| Crystal | Symmetry | Theory | Remark | Mixing energy relative to Si4C3Sn and Si4Ge3Sn in the R3m structure [meV/atom] |
|---|---|---|---|---|
| Si8Ge3C3Sn2 | Pm | optB88-vdW | doubtful: it includes the strain energy of another functional's geometry | 161.6 |